gas-phase reaction SiCl3(CH2CH2CH3) + HOSiH2OSiH2OH → SiCl2(CH2CH2CH3)(OSiH2OSiH2OH) + HCl, second reactant: a molecular model of a pair of neighbouring silanols; surface modeled: silica
functional: ωB97X-D3(BJ)
Si–Cl bond distance (reacting bond, first reactant): 2.04 Å
Mayer's bond order for the reacting silicon-chlorine bond in the first-listed reactant: 1.20
Hirshfeld atomic charge on silicon in reactant 1: 0.36 e
length of the hydrogen–oxygen bond that reacts in the second reactant: 0.97 Å
Mayer bond order of the reacting H-O bond in the second reactant: 0.93

gaseous Rh(O)H2, name: dihydridooxorhodium
functional: ωB97M-V//ωB97X-D3(BJ)
remark: not checked against measurements
vertical IE: 9.48 eV
adiabatic ionization energy (rearranged cation): 8.52 eV
VEA: 1.92 eV
electron affinity E(optimized neutral) − E(optimized anion): 2.09 eV
VDE of the anion: 2.19 eV

gaseous MgH(OH)⁺, doublet, rearranged, cation of: hydrido(hydroxo)magnesium
functional: ωB97X-D3(BJ)
shortest Mg–H distance: 2.744 Å
distance between Mg and O: 2.055 Å

amorphous In-Ga-Zn oxide (In:Ga:Zn = 2:1:1), Ga atom (neighbours O at 1.84, 1.86, 1.90, 2.06 and 2.23 Å; nearest metal Ga at 2.86 Å), defect-free, quenched sample 1
functional: HSE06 ΔSCF on r²SCAN geometries
remark: not checked against measurements; a learned potential made the glass
gallium 2p core-level binding energy minus its mean value in the film without defects: 0.35 eV

Ru (0001), bare, MoCl5 adsorbed on a full inhibitor layer of acetylacetone (enol) (bound by Hacac → C5H7O2* + ½ H2; 2.5 per nm²), 1.57 nm² cell
functional: transition-state theory on r²SCAN+rVV10
remark: not checked against measurements; it binds more strongly between the inhibitors; the adsorbed precursor is ionized, so this holds only at about one per cell; with estimated vibrations
activation energy of non-dissociative desorption at 400 °C (Arrhenius): 1.89 eV
lg(A/s⁻¹) for desorption of the undissociated molecule, T = 400 °C: 16.8
log10 of the molecular desorption rate constant in s⁻¹ at 250 °C: -1.4
log10 of the molecular desorption rate constant in s⁻¹ at 400 °C: 2.7
log10 of the molecular desorption rate constant in s⁻¹ at 550 °C: 5.3

F adatom on H-terminated Ge(110), each top Ge atom bearing one H, coverage 0.74 per nm², reacted: HF (with H from the surface, unbound)
functional: RPBE-D3//r²SCAN+rVV10
remark: not checked against measurements; other products may be lower
E_ads for reactive adsorption from the gas phase (negative if exothermic): -3.17 eV

bare (110)-oriented molybdenum surface, C atom (bonded to 2 H and 2 C; one of 2 alike) of intact adsorbed BuOH, coverage 0.89 per nm²
functional: r²SCAN ΔSCF on r²SCAN+rVV10 geometries
remark: its lab check passed, but had no case like this
C 1s core-level binding energy (CLBE, Fermi-level reference, aligned to one measured peak): 285.18 eV

InGaZnO4 in the amorphous state, O atom (neighbours Zn at 1.97 Å (which has 4 O), Ga at 2.01 Å (6 O), In at 2.11 Å (5 O), In at 2.54 Å (5 O)), defect-free, quenched sample 5, 1 eV broadening, energy scale calibrated to ZnO's measured peak
functional: r²SCAN with half a core hole
remark: not checked against measurements; a learned potential made the glass
O K-edge absorption cross section at the 1st of 3 peaks: 0.81 Mb
oxygen K-edge photoabsorption cross section at peak 2 of 3: 1.11 Mb
O K-edge absorption cross section at the 3rd of 3 peaks: 0.87 Mb

elementary step CHCHCCCHC* + * → CHCHC* + CCHC* on Ir(211)
functional: harmonic transition-state theory on r²SCAN+rVV10//rev-vdW-DF2
remark: the same calculation in rev-vdW-DF2 missed its lab check on barriers
log10 kf(200 °C) in s⁻¹: -1.4
log10 kf(300 °C) in s⁻¹: 1.2
log10 kf(400 °C) in s⁻¹: 2.9
lg(k_rev/s⁻¹) at 300 °C, site-normalised, unit coverages: -4.3

amorphous Si3N4 with 4.3 NH2 and 4.3 NH per 100 Å² of surface, reaction [C5H7O2]* + HfCp(OMe)3 → OMe* + [C5H7O2]Hf(C5H5)(OMe)2 (HfCp(OMe)3 = (cyclopentadienyl)trimethoxohafnium) at a full inhibitor layer of acetylacetone (enol) (bound by Hacac + NH2* → C5H7O2* + NH3; 3.4 per nm²), less one molecule per cell,, 1.16 nm² cell
functional: rev-vdW-DF2//r²SCAN+rVV10
remark: not checked against measurements; an unconfirmed saddle; its edge-sharing tetrahedra may be unusually reactive; one patch of a glass that a learned potential made; the slab has a lower form
TS energy relative to separated reactants: 2.05 eV
activation barrier relative to the adsorbed state: 2.73 eV

lone cobalt atom on a free-standing one-layer h-BN membrane with a 21.8° pentagon/heptagon tilt grain boundary of the N-N bonded type
functional: rev-vdW-DF2 on r²SCAN+rVV10 geometries
remark: not checked against measurements; the highest hop lies on one face, not in the crossing
Ea for penetration of the sheet from above, from the landing site: 1.01 eV
crossing barrier from the lower face to the upper face, with the landed adatom as initial state: 2.25 eV

Si3Ge in the P-4m2 structure with 12.5% N occupancy of the Ge sublattice (1.5×10²¹ cm⁻³), ordered alloy, periodic array of neutral dopants, at the undoped r2SCAN lattice, site symmetry m, no spin-orbit coupling
functional: HSE06 on r²SCAN geometries
remark: not checked against measurements; another form is close in energy, and other methods may prefer it
shift of the lowest minority-spin VBM-derived level upon doping: -0.140 eV
spectral weight of the lowest minority-spin level formed by the splitting of the top of the valence band: 47 %
shift of the second-lowest minority-spin VBM-derived level upon doping: -0.035 eV
spectral weight of the next-to-lowest minority-spin level formed by the splitting of the top of the valence band: 32 %

aqueous acid attack by H3O⁺ on cluster-modeled SiBN (Si(NH2)3-NHBH2) with hydrolytic Si-N bond rupture, 3 further explicit waters, etchant at 1 mol/L, associative path
functional: ωB97M-V/C-PCM//B3LYP-D4
remark: this method missed its lab check
ΔG(separated reactants → adduct IM3) at 25 °C: -106.0 kJ mol⁻¹
Gibbs energy of the fourth transition state relative to the separated reactants (Si-N breaks and 3 H transfers, 25 °C): 32.2 kJ/mol
Gibbs free energy of the product complex relative to the separated reactants at 25 °C: -126.5 kJ mol⁻¹

zinc blende GaN with Zn on 4.17% of the cation sites and Zr on 4.17% of the cation sites, stress-free, one quasi-random Ga44Zn2Zr2N48 cell
functional: r²SCAN+rVV10
average effective coordination number of N: 4.0
average bond length of N: 1.953 Å

Si on Ti's site in amorphous TiN, mean over sites
functional: RPBE on r²SCAN geometries
remark: not checked against measurements; a learned potential made the glass; sites were chosen for an easy hop of the host's atom
defect-pair binding energy with a neighbouring V_Ti (positive: attractive, negative: repulsive): 0.38 eV
activation barrier for a jump into an adjacent vacant Ti site: 0.87 eV
difference in vacancy-mediated diffusion activation energy from Ti self-diffusion, taken as barrier difference less vacancy binding energy: -0.65 eV

WCl6 adsorbate on the clean (111) surface of copper, coverage 1.14 per nm², intact
functional: rev-vdW-DF2
min. d(Cl–Cu), adsorbate Cl to surface Cu: 2.35 Å

gaseous Ga(iPr)3, name: triisopropylgallium
functional: binary-encounter-Bethe (BEB) theory on Hartree-Fock orbitals with an ωB97M-V threshold
remark: not checked against measurements
rate coefficient for ionization by electron impact (Maxwell–Boltzmann distribution, k_BT_e = 2 eV): 8.5e-16 m³/s
rate coefficient for ionization by electron impact (Maxwell–Boltzmann distribution, k_BT_e = 3 eV): 5.9e-15 m³/s
rate coefficient for ionization by electron impact (Maxwell–Boltzmann distribution, k_BT_e = 5 eV): 3.6e-14 m³/s
rate coefficient for ionization by electron impact (Maxwell–Boltzmann distribution, k_BT_e = 10 eV): 1.9e-13 m³/s

gaseous AsH(CF3), name: hydrido(trifluoromethyl)arsenic
functional: ωB97M-V//ωB97X-D3(BJ)
As 4p character of the excess-electron orbital in the relaxed anion: 93 %
root-mean-square radius of the excess electron's orbital at the optimized anion geometry: 1.7 Å

the reaction Pt(CH3)(CO)* → Pt(CH3)* + CO* on Pt(111)
functional: r²SCAN+rVV10//rev-vdW-DF2
remark: this method puts whole depositions too far uphill
ΔE of reaction with adsorbates at infinite separation: -0.04 eV

baddeleyite-type HfO2, N at an interstitial site, charge +2, spin 1/2, about C1 symmetry, nucleus: Hf with 7 O at 2.06 to 2.27 Å and 1 N at 2.40 Å, 2.4 Å from the atom with the most spin
functional: HSE06 hybrid DFT
atomic spin population (Voronoi partitioning): -0.007 electrons
p-projected spin magnetization within the atom's PAW sphere: -0.001 electrons
atomic d spin population ρd (PAW sphere): -0.006 electrons

gas-phase dissociative electron attachment e⁻ + MoCl4(OMe) → MoCl4⁻ + OCH3
functional: ωB97M-V//ωB97X-D3(BJ)
remark: not checked against measurements
thermodynamic threshold (T = 0 K): -0.81 eV

bare W(110), ordered monolayer of the alkyne C6H10 (R-C≡CH → RCC* + ½ H2, R = butyl)
functional: optB88-vdW on rev-vdW-DF2 geometries
remark: this kind of calculation missed its lab check
energetically most favorable coverage on a per-molecule basis (out of 3.54, 4.04 and 4.72): 3.54 molecules/nm²

N out-diffusion at Si-terminated IrSi(011), axes b < a < c, 1.3 N atoms/nm², from its most stable site 2.15 to 4.3 Å deep to that up to 2.15 Å deep
functional: rev-vdW-DF2
remark: not checked against measurements; a whole plane shifted sideways, so it may depend on the slab's size
overall activation barrier Ea (not ZPE-corrected): 1.32 eV
ΔZPE‡: -0.03 eV
pre-exp. factor (300 °C): 8.7e+12 s⁻¹

outward migration of boron at the Al/Ni-terminated (110) surface of NiAl, 1.4 B atoms/nm², from its most stable site 2.15 to 4.3 Å deep to that up to 2.15 Å deep
functional: RPBE + harmonic transition-state theory on rescaled rev-vdW-DF2 geometries and vibrations
remark: not checked against measurements; a whole plane shifted sideways, so it may depend on the slab's size
base-10 logarithm of the rate constant in s⁻¹ at 200 °C: 12.1
base-10 logarithm of the rate constant in s⁻¹ at 300 °C: 12.3
base-10 logarithm of the rate constant in s⁻¹ at 400 °C: 12.4

asymmetric 61.9° grain boundary (1 -5 5)/(-7 -1 1) (Σ17) in fcc Al
functional: r2SCAN meta-GGA
site-to-nucleus distance of the largest interstitial site: 2.32 Å

polar orthorhombic HfO2(111) thin film (space group Pca2_1) with aluminum (111) top and bottom electrodes shorted together, 6 cation planes thick, fcc Al strained to fit the film, abrupt single-domain model, polarization counted from cubic fluorite
functional: r²SCAN+rVV10
remark: not checked against measurements
out-of-plane polarisation at the film centre normalised to the bulk value: 105 %

the reaction TiF4* + AlH3* → AlH3F* + TiF3* on Al-terminated γ-TiAl(110)
functional: optB88-vdW//rev-vdW-DF2
remark: this method puts whole depositions too far uphill; a bond is so stretched that an adsorbate may be little more than its pieces
ΔE of reaction with adsorbates at infinite separation: 0.11 eV

SiHF3 surface species on a TaSi2(10-12) slab with silicon termination
functional: r²SCAN+rVV10//rev-vdW-DF2
remark: the same calculation in rev-vdW-DF2 missed its lab check; some starts fell apart, so it may be short-lived
E_ads (negative if bound): -0.27 eV
formation energy relative to HF(g), SiH4(g) and H2(g): -4.42 eV

perovskite CaTiO3 with 1 Ti vacancy and 2 O vacancies in 8 formula units, lowest arrangement found, stress-free, space group P1
functional: r²SCAN+rVV10
remark: not checked against measurements
average Ca bond length: 2.451 Å
minimum Ca bond distance d_min: 2.277 Å
effective CN of Ca atoms: 7.1
maximum atomic displacement of Ca relative to its ideal position: 0.59 Å
average Ti bond length: 1.927 Å
minimum Ti bond distance d_min: 1.715 Å

oxidation of the Ge–H bond in the Ge cluster model GeH(GeH3)2-H by H2SO5 in aqueous solution, 3 further explicit waters, etchant at 1 mol/L, its parts already together, one-step oxidation
functional: ωB97M-V/SMD//B3LYP-D4
remark: this method missed its lab check; the change with temperature is unreliable; B3LYP-D4 and ωB97M-V disagree, so the saddle may be misplaced; probably too high, as this functional overestimates saddles with a long O-O bond; ωB97M-V's barriers for Ge and SiGe are far above those from measured etch rates
ΔG‡ at 80 °C (maximum rise in G from the reactants or any prior minimum): 132.7 kJ mol⁻¹
log10 k (Eyring, per bond, k in s⁻¹, 80 °C, 1 M preassociated etchant): -6.8
ΔG‡ at 130 °C (maximum rise in G from the reactants or any prior minimum): 141.5 kJ mol⁻¹
log10 k (Eyring, per bond, k in s⁻¹, 130 °C, 1 M preassociated etchant): -5.4

hydroxylated bixbyite In2O3(111), with 3.4 bridging OH per nm², band of the bend of OH bonded to three In (the lower in wavenumber of 2 such; one mode per cell) at the reacting site after the step O-H* + MoO2Cl2 → O-MoO2Cl* + HCl, 1.8 nm² cell
functional: DFT (PBEsol)
remark: not checked against measurements; noisy force constants; the product may have lower forms; rough, from few k-points
IR intensity per cell summed over both in-plane directions: 350 km/mol

amorphous Ga2O3, O atom (bonded to 3 Ga; 3.01 Å from the defect) at an O vacancy (charge +2; the missing O was bonded to 3 Ga; nearest metals Ga at 2.4 Å, Ga at 2.5 Å, Ga at 2.6 Å, Ga at 3.5 Å and Ga at 3.5 Å)
functional: HSE06 on r²SCAN geometries
remark: such values missed their lab check; a learned potential made the glass; includes a lasting rearrangement of the glass
C_Q (e²qQ/h) of ¹⁷O: 5.36 MHz